Simulation summary

ZrFeCo (space group Imma, no. 74)
functional: r²SCAN, from the Fermi surface
average plasma frequency ω_p: 3.49 eV